formula, theory, remark, result
hexagonal MgTe (11-20)/SiC (110) [F-43m] stack, r²SCAN+rVV10, -, ideal work of separation (W_sep) 1.02 J/m²; shortest nearest-neighbor distance across the interface 2.17 angstrom; dipole-induced potential shift at the interface -0.141 eV
Cmcm AgCuS(100) on R-3m KYS2(0001), r²SCAN+rVV10, -, ideal work of separation (W_sep) 0.597 J/m²; shortest nearest-neighbor distance across the interface 2.50 angstrom; dipole-induced potential shift at the interface 3.06 eV
trigonal Ta₂C (0001)/rock-salt KF (100) stack, r²SCAN+rVV10, this method failed a lab check: work of separation, ideal work of separation (W_sep) 0.506 J/m²
P63/mmc Mg(10-11) on R-3m LaCuO2(01-12), r²SCAN+rVV10, this method failed a lab check: work of separation, ideal work of separation (W_sep) 0.972 J/m²
cubic LaZn (111)/fcc Rh (111) stack, r²SCAN+rVV10, -, ideal work of separation (W_sep) 3.89 J/m²; shortest nearest-neighbor distance across the interface 2.50 angstrom; ΔΦ (film relative to the substrate) -1.84 eV
hexagonal NbN (10-11)/zircon-type NbBO₄ (100) stack, r²SCAN+rVV10, this method failed a lab check: work of separation, ideal work of separation (W_sep) 2.72 J/m²
I-42d ZnSiAs2(101) on Pm-3m BaSnO3(100), r²SCAN+rVV10, -, ideal work of separation (W_sep) 0.926 J/m²; shortest nearest-neighbor distance across the interface 1.98 angstrom; dipole-induced potential shift at the interface 0.557 eV
fcc Al (100)/cubic Fe₄N (100) stack, r²SCAN+rVV10, -, ideal work of separation (W_sep) 4.09 J/m²; shortest nearest-neighbor distance across the interface 2.43 angstrom; ΔΦ (film relative to the substrate) 0.190 eV
"cubic KMgF₃ (100)/cubic BaSnO₃ (110) stack, coincidence cell 2", r²SCAN+rVV10, -, ideal work of separation (W_sep) 1.17 J/m²; shortest nearest-neighbor distance across the interface 1.90 angstrom; dipole-induced potential shift at the interface -1.09 eV
R-3m Ti5Al2C3(0001) on P63mc AlN(0001)A, r²SCAN+rVV10, this method failed a lab check: work of separation, ideal work of separation (W_sep) 4.42 J/m²
"anti-ThCr2Si2-type La₂BiO₂ (101)/fcc Cu (111) stack, coincidence cell 3", r²SCAN+rVV10, -, ideal work of separation (W_sep) 1.55 J/m²; shortest nearest-neighbor distance across the interface 2.53 angstrom; ΔΦ (film relative to the substrate) -1.29 eV
F-43m ZnS(100) on Cmc21 Bi2GeO5(100), r²SCAN+rVV10, -, ideal work of separation (W_sep) 1.48 J/m²; shortest nearest-neighbor distance across the interface 1.98 angstrom; dipole-induced potential shift at the interface 1.76 eV